Calculated properties

With GFN1-xTB (tight binding), we obtain for rhombohedral ordered Ge0.25Si0.75 (R-3, rhombohedral) (-0.5% (0001) biaxial strain) a DOS near EF (about ±0.2 eV) of 0.145 states/eV per atom, a strain energy Es of 0.459 meV atom⁻¹ and an average in-plane stress (σxx + σyy)/2 (tensile > 0) of -0.668 GPa.
Calculations on tetragonal NiCo2W (P4/mmm, tetragonal) with r2SCAN yield a DOS near EF (about ±0.2 eV) of 0.498 states/eV per atom and an average electron speed at the Fermi level of 2.443 10⁵ m/s.
Calculations on orthorhombic TaTi2CN2 (Imm2, orthorhombic) with r2SCAN yield a DOS near EF (about ±0.2 eV) of 0.358 states/eV per atom, a direction-averaged Drude plasma frequency of 6.605 eV and a direction-averaged ρλ of 8.233 10⁻¹⁶ Ω m².
Calculations on cubic RuWTa2 (Fm-3m, cubic) with LDA+SOC (remark: doubtful) yield a DOS near EF (about ±0.2 eV) of 0.479 states/eV per atom and an average electron speed at the Fermi level of 2.940 10⁵ m/s.
With r2SCAN, we obtain for tetragonal Ir3Ti2La (P4/mmm, tetragonal) (remark: doubtful) a DOS near EF (about ±0.2 eV) of 0.304 states/eV per atom.
Calculations on monoclinic Sn2As2Te5 (Cm, monoclinic) with LDA (remark: doubtful) yield a DOS near EF (about ±0.2 eV) of 0.214 states/eV per atom.
Calculations on orthorhombic IrCrTe (Cmcm, orthorhombic) ([010], [001] shear strain component = +1.2%) with r2SCAN+rVV10 yield a DOS near EF (about ±0.2 eV) of 0.357 states/eV per atom.
With PBEsol, we obtain for tetragonal Pd5SbGe (P4/mmm, tetragonal) a DOS near EF (about ±0.2 eV) of 0.369 states/eV per atom, a GH of 51.03 GPa, a modulus of elasticity (Hill average) of 139.4 GPa, an elastic constant C11 of 225.9 GPa, an elastic constant C12 of 157.5 GPa and an elastic constant C13 of 139.4 GPa.
With HSE06, we obtain for WZn7 (Fm-3m) a DOS near EF (about ±0.2 eV) of 0.226 states/eV per atom.
Calculations on AlTa2C MAX phase with SCAN+rVV10 yield a DOS near EF (about ±0.2 eV) of 0.316 states/eV per atom.
Calculations on quaternary Heusler SnNiCoMn with LDA yield a DOS near EF (about ±0.2 eV) of 0.919 states/eV per atom, an average electron speed at the Fermi level of 3.083 10⁵ m/s, a spin polarisation in the vicinity of the Fermi level of -42.16 % and a largest atomic spin magnetic moment of 3.136 μ_B.
With LDA, we obtain for PtNi4Al5 (P4/mmm) a DOS near EF (about ±0.2 eV) of 0.392 states/eV per atom.
With BEEF-vdW, we obtain for HfMoSe2Te2 (P-6m2) a DOS near EF (about ±0.2 eV) of 0.415 states/eV per atom.
Calculations on rhombohedral NiBa2Ge (R3m, rhombohedral) (constrained to the Ba2PdGe lattice) with HSE12 yield a DOS near EF (about ±0.2 eV) of 0.396 states/eV per atom and an average electron speed at the Fermi level of 3.927 10⁵ m/s.
Calculations on In4NAs3 (P3m1) with HSE06 yield a DOS near EF (about ±0.2 eV) of 0.052 states/eV per atom.
With HISS, we obtain for monoclinic ordered AuBr1.5Cl0.5 (Pm, monoclinic) (remark: doubtful: the run may have ended in a false, metastable or unconverged electronic or spin state) a DOS near EF (about ±0.2 eV) of 0.607 states/eV per atom.